* monoclinic Y6As5Bi (010) surface [C2/m], 18.6 Å thick: hybrid DFT (HSE06) (remark: doubtful: it includes the strain energy of another functional's geometry) specific surface energy 1.50 J/m²
* Ta4W2Mo3 [P-3m1]: hybrid DFT (HSE06) average DOS within approximately ±0.2 eV of the Fermi level 0.535 states/eV per atom
* monoclinic CrCoS2Br2 [P21/m], freestanding sheet, 1L: vdW-DF (remark: doubtful: it includes the strain energy of another functional's geometry) E_form -0.73 eV atom⁻¹
* monoclinic Bi4AuAgK4Cs6 [C2/m]: hybrid DFT (HSE06) calculated band-gap energy 1.00 eV
* orthorhombic InLa3Ge [Fmmm], point defect Si_In, site fraction 1/6: DFT (LDA) average DOS within approximately ±0.4 eV of the Fermi level 0.891 states/eV per atom
* trigonal PdRh2 [P-3m1], point defect Zn_Pd, site fraction 1/9: DFT (LDA) average DOS within approximately ±0.4 eV of the Fermi level 1.482 states/eV per atom
* rhombohedral Al4Ir2Mn (0001) surface [R-3m], 20.1 Å thick: DFT (PBEsol) specific surface energy 1.77 J/m²
* CdGa4Sb4S [R3m], (11-20) surface, 8.6 Å film: MS0 EA 3.89 eV
* trigonal Mg2CaAsSb [P3m1], neutral point defect V_Mg (7-fold site), relative to the pure elements, supercell of 45 atoms: LAK (remark: doubtful: it includes the strain energy of another functional's geometry) E_f 2.46 eV
* orthorhombic NiSrF4 (010) surface [Cmc21], 14.3 Å thick: DFT (r2SCAN) (remark: not the ground state) magnetic moment 0.33 μB/atom
* β-MgMoO4 [C2/m], Na substituting for Mg (site 1 of 2), 1 in 8: DD-r2SCANH calculated E_LUMO − E_HOMO 3.552 eV, cell spin magnetic moment 1 μB, maximum local spin moment 0.435 μB
* hexagonal BiSeBr [P63mc], freestanding sheet, 1L: PBEsol+D3 (remark: doubtful) VBM depth below vacuum 6.49 eV